| crystal | case | method | remark | log10 of the forward rate coefficient in s⁻¹ at 200 °C | log10 of the forward rate coefficient in s⁻¹ at 300 °C | log10 of the forward rate coefficient in s⁻¹ at 400 °C | log10 of the reverse rate constant in s⁻¹ at 300 °C, per site at unit coverages |
|---|---|---|---|---|---|---|---|
| decomposition of adsorbed Al(acac) to adsorbed Al and adsorbed acac on the (111) surface of molybdenum | acac: acetylacetonate | harmonic transition-state theory on optB88-vdW//rev-vdW-DF2 | the same calculation in rev-vdW-DF2 missed its lab check on barriers; DFT didn't follow the whole path | 4.7 | 6.2 | 7.3 | 5.3 |